- reaction CH3C(CH2)NC* + O* → CH3C(CH)NC* + OH* on the Ni(111) surface: harmonic transition-state theory on RPBE//rev-vdW-DF2 common logarithm of the rate constant of the forward reaction in s⁻¹ per site, at 200 °C and unit coverages 5.7, common logarithm of the rate constant of the forward reaction in s⁻¹ per site, at 300 °C and unit coverages 7.2, common logarithm of the rate constant of the forward reaction in s⁻¹ per site, at 400 °C and unit coverages 8.2, log₁₀(k_−1/s⁻¹), reverse step, per site with θ = 1 for each reacting adsorbate, T = 300 °C 5.5
- monoclinic B4C (Cm), Zn interstitial (Zn_i): r²SCAN Zn–B nearest-neighbour bond length for charge 0 1.93 Å, Zn–B nearest-neighbour bond length for charge -2 1.95 Å
- the gas-phase dissociative electron attachment e⁻ + POCl3 → PCl3⁻ + O: PBE0-D3(BJ)//ωB97X-D3(BJ) (remark: not checked against measurements) thermochemical reaction threshold ΔE(0 K) 3.77 eV
- gas-phase dissociative electron attachment e⁻ + GeCl(NMe2)2 → GeCl(NMe2)⁻ + NMe2: B2GP-PLYP-D3(BJ)//ωB97X-D3(BJ) (remark: not checked against measurements) thermochemical reaction threshold ΔE(0 K) 0.46 eV
- defect-free freestanding graphene with one N atom on it, at its landing site: HSE06-D3(BJ) on r2SCAN+rVV10 geometries M_tot (spin) 1 Bohr magnetons
- monoclinic Ca2InPd2 (C2/c), r²SCAN geometry, b < c < a setting: r2SCAN + Boltzmann transport with a constant mean free path (remark: this method missed its lab check; the mean Hall coefficient's sign depends on the scattering that is assumed; the bands' parts of the mean Hall coefficient nearly cancel, so unequal scattering could change even its sign) low-field ordinary Hall constant at 295 K, averaged over field directions (positive if hole-like) 1.04 ×10⁻¹⁰ m³/C
- the reaction SiH2CH3* → CH3* + SiH2* on Si-terminated Mo5Si3(110): RPBE//rev-vdW-DF2 ETS − EIS, with the adsorbed reactant as initial state 1.94 eV
- hexagonal BPt2Y (P6_222), at the r2SCAN equilibrium geometry: PBEsol + Boltzmann transport with a constant mean free path (remark: the same calculation in r2SCAN missed its lab check; the mean Hall coefficient's sign depends on the scattering that is assumed) ordinary RH at 295 K (H ∥ a, low-field limit, negative if electron-like) 11.6 ×10⁻¹⁰ m³/C, ordinary Hall coefficient R0 in the low-field limit (T = 295 K, H ∥ c, negative for electrons) 8.63 ×10⁻¹⁰ m³/C, low-field ordinary Hall constant at 295 K, averaged over field directions (positive if hole-like) 10.6 ×10⁻¹⁰ m³/C